First-principles data

RuPb2 (P42/mnm); HSE06; density of electronic states g(E) within roughly 0.4 eV on either side of the Fermi level 0.325 states/eV per atom
Ta2Co3Al3 intermetallic (P-4m2), Cu_Co (next to 4 Al, 4 Co and 4 Ta), site fraction 1/12; PBEsol (remark: doubtful); lattice parameter along the a axis 3.758 Å; c lattice constant 7.671 Å; avg. dopant–NN distance (12 neighbors) 2.680 Å; relative change in volume per atom 0.713 %
Pt4Ag (I4/m), (100) surface, 9.4 Å film; vdW-DF3-opt2; work function 5.52 eV
Ti8C4N3O (R-3m), neutral V_Ti (next to 3 C and 3 N), supercell size: 32 atoms, reference: pure elements; LDA (remark: doubtful: it includes the strain energy of another functional's geometry); formation energy E_f 6.88 eV
FeGaAl (I4mm), (100) surface, 12.1 Å film; PBEsol (remark: doubtful); work function 4.26 eV
barium bismuth selenide Ba2Bi2Se5 (P-3m1), neutral Bi_Se (next to 6 Ba), calculated in a cell of 36 atoms; HSE06+D3(BJ) (remark: doubtful: differences from other cells or methods may come from unequal k-meshes, smearings or other settings); largest atomic spin magnetic moment 0.378 Bohr magnetons
Pb3S2Se (Immm), (100) slab, thickness t = 4.2 Å; PBEsol; computed band gap E_g 1.66 eV
B1 plutonium monoantimonide, (001) slab, thickness t = 6.2 Å; HSEsol; density of electronic states g(E) within roughly 0.2 eV on either side of the Fermi level 0.092 states/eV per atom; spin polarisation of the electronic states near the Fermi level 73.99 %; largest atomic spin magnetic moment 4.885 Bohr magnetons
CuAuSn (F-43m), neutral Sn vacancy, 24-atom cell; r²SCAN (remark: doubtful); density of electronic states g(E) within roughly 0.4 eV on either side of the Fermi level 0.366 states/eV per atom
calcium rhodium palladium nitride Ca2RhPdN (P4/mmm), neutral V_Pd, supercell size: 40 atoms, reference: pure elements; PET-OMat-S (machine-learned potential); formation energy E_f 0.54 eV
In2S2Se, 2D sheet; HSE06; computed largest spacing between adjacent energy levels near the Fermi level 1.386 eV; computed E_gap (HOMO-LUMO) 1.386 eV
ordered Cd0.8Hg0.2S0.2Te0.8 (R3m), Se_S, site fraction 1/4; SevenNet-l3i5 (machine-learned potential); substitution energy -0.18 eV